Computed values

Crystal; Symmetry; Case; Theory; Remark; Result
orthorhombic Hf0.5Zr0.5O2(100) on amorphous SiO2; -; "Zr atom (bonded to 1 H at 2.02 Å and 6 O at 2.15 to 2.33 Å; bonded to the added H; 1.5 Å into the orthorhombic Hf0.5Zr0.5O2 from the interface) at an O vacancy with added H (charge 0; spin moment 1 μB; 0.7 Å into the orthorhombic Hf0.5Zr0.5O2 from the interface) in a stack"; HSE06 ΔSCF; "atoms' shifts narrowly missed their lab check; one small model of the interface; the alloy is an ordered stand-in; the mean of any spin-split line"; ΔBE (Zr 3d, same atom, with defect minus without) -1.62 eV
encounter complex for gas-phase conversion of TaH3F2 and AlH3 into TaH4F and AlH2F by ligand exchange; -; total electron spin 0; ωB97X-D3(BJ); -; "r(Al–F) for the bond made in the reaction 4.13 Å; Al–F Mayer BO (bond made in the reaction) 0.00"
C-type Y2O3; -; silicon substitutional on yttrium (SiY), charge +2, C1 but nearly C2 symmetry, local vibrational mode: the 2nd highest of 4; HSE06 at r2SCAN's lattice; its lab check passed, but had no case like this; harmonic vibrational wavenumber 788 cm^-1
VN; P-6m2; dissolved Rh, rich limits set by the pure elements or spontaneous vacancies, ignoring other compounds; optB86b-vdW on r2SCAN geometries; not checked against measurements; "activation energy for interstitial diffusion at equilibrium under V-rich conditions, referenced to the most stable site 8.57 eV; activation energy for interstitial diffusion at equilibrium under N-rich conditions, referenced to the most stable site 11.30 eV"
interstitially incorporated N2 molecule in amorphous gallium-zinc oxide (Ga:Zn molar ratio of 1:5); -; -; HSE; "a learned potential made the glass; not checked against measurements; a lower hop is often missed; one hop doesn't show how mobile it is"; spread (1σ) over sites adjacent to voids in the lowest barrier for an elementary N2 diffusion step at charge 0 0.54 eV
CoSi2; Fm-3m, No. 225; vacancy-mediated migration of iridium, on the Co sublattice, in a pair with one Co vacancy; PBEsol on r2SCAN geometries; "the same calculation in r2SCAN missed its lab check; an upper bound"; Q at fixed vacancy concentration 2.39 eV
bare WC(0001), ending in W; -; ordered monolayer of the carboxylic acid C11H5F17O2 (R-COOH → RCOO* + ½ H2, R = 1H,1H,2H,2H-perfluorodecyl), molecular coverage 2.73 nm⁻², 1 per periodic cell; rev-vdW-DF2; not checked against measurements; bare-surface work function Φ0 5.11 eV
amorphous oxide with a metal composition of In:Ga:Zn = 3:2:1; -; "In atom (with a share of the trapped electrons; neighbours O at 2.06, 2.20, 2.25, 2.26 and 2.42 Å; nearest metal In at 2.93 Å; 3.33 Å from the defect) at an O vacancy holding one H (charge -1; as H on metal; the missing O was bonded to 2 In and 1 Ga; nearest metals Ga at 1.9 Å, In at 2.3 Å, In at 2.3 Å, In at 3.3 Å and In at 3.5 Å)"; HSE06 on r2SCAN geometries; "such values missed their lab check, which had only other elements; a learned potential made the glass; it may ionize in a larger cell; metals trap two of the electrons, and in HSE06 such forms are almost never as stable as charge +1"; "¹¹⁵In quadrupolar coupling constant C_Q -185 MHz; asymmetry parameter η of the electric field gradient tensor 0.70"
bare MgO(100) surface; -; ligand transfer O* + SOF2 → O-SOF* + F*, which hands F to a top Mg atom (originally bonded to 5 O), A = 1.41 nm² per surface cell; RPBE//r2SCAN+rVV10; "not checked against measurements; a halogen has also taken the site of a surface O; its electronic state is in doubt; other bonds change too"; reaction energy from the separated reactants to the product -0.63 eV
Si; Fd-3m, No. 227; Mg interstitial at the perfect screw dislocation, Burgers vector 1/2⟨110⟩, line along ⟨110⟩, core structure: glide set, reconstructed with a double period, one defect per 15.4 Å of line; HSE06 on r2SCAN geometries; "the same calculation in r2SCAN missed its lab check; the clean core has a lower form, which was corrected for; an electronic state is unsure"; "Eb to the dislocation (Eb > 0 attractive), EF − E_VBM = 0.22 eV 1.04 eV; Eb to the dislocation (Eb > 0 attractive), EF − E_VBM = 0.95 eV 1.67 eV"
near-interfacial O_i defect in an a-HfO2/a-InGa3Zn2O8 stack; -; on the amorphous InGa3Zn2O8 side of interface 1 at 0.3 Å, 1 O + 2 Zn neighbours in the +1 state and 2 Hf + 2 Zn in the -2 state; HSE; "one site in one model; a metastable level; includes a wider rearrangement of the stack; this method missed its lab check"; "(-1/-2) charge transition level above the VBM of amorphous InGa3Zn2O8 1.53 eV; separation between the amorphous InGa3Zn2O8 conduction-band edge and the -1/-2 trap level, EC − Et 1.33 eV; (-1/-2) charge transition level above the VBM of amorphous HfO2 0.98 eV; separation between the amorphous HfO2 conduction-band edge and the -1/-2 trap level, EC − Et 4.57 eV"
Ru; P6_3/mmc, No. 194; (0001) cleavage with V replacing Ru atoms at the fracture plane, V areal density 3.95 nm⁻², i.e. 1 per 4 in-plane primitive cells, uncharged cell, interlayer spacing 2.13 Å at the cut; r²SCAN; "not checked against measurements; r2SCAN probably overstates the clean faces' magnetism"; relaxed W_sep (total for the two surfaces) 5.78 J/m2
amorphous oxide with a metal composition of In:Ga:Zn = 1:4:1; -; "O atom (bonded to 3 Ga; 3.75 Å from the defect) at an O vacancy (charge +2; the missing O was bonded to 3 Ga; nearest metals Ga at 2.4 Å, Ga at 2.7 Å, Ga at 2.9 Å, Ga at 3.3 Å and Ga at 3.5 Å)"; r²SCAN; "not checked against measurements; a learned potential made the glass; without the cell's charged background, about 0.2 eV higher per unit of positive charge; with the core hole its sign may differ"; "initial-state O 1s binding energy relative to the average for oxygen in the defect-free film 0.68 eV; initial-state O 1s core-level binding energy shift relative to the same atom in the defect-free structure 0.05 eV"
β-Ga2O3; C2/m, No. 12; magnesium-silicon pair (MgGa–SiGa), charge +1, spin 1/2, on the Ga site with 4 O at a mean 1.84 Å and the Ga site with 6 O at a mean 2.00 Å, about C1 symmetry, nucleus: Si with 4 O at 1.64 to 1.66 Å, part of the defect, 4.48 Å from the atom with the most spin; HSE; -; atomic spin population (Voronoi partitioning) 0.000 electrons
a shorted capacitor of wurtzite Al0.67Sc0.33N (0001) between Pt(111) electrodes; -; 8 cation planes thick, ordered alloy with zigzag chains of the rarer cation, fcc Pt strained to fit the film, abrupt single-domain model, with Sc in place of all the outermost cations at its top interface, polarized toward the top interface; r2SCAN+rVV10; not checked against measurements; E⊥ in the film (normal to the film plane, negative if opposing P) 6.3 MV/cm
4H-SiC; P6_3mc, No. 186; sulfur substitutional on carbon neighboring a vanadium substitutional on silicon, 4H polytype, charge +2, spin 1/2, on the quasi-cubic site of C and the quasi-cubic site of Si, about Cs symmetry, nucleus: V with 4 C at 1.88 to 2.33 Å, 1 S at 2.38 Å and 1 Si at 2.61 Å, part of the defect and with the most spin; PBEsol on HSE06 geometries; not checked against measurements; quadrupole coupling constant e²qQ/h for ⁵¹V 6.25 MHz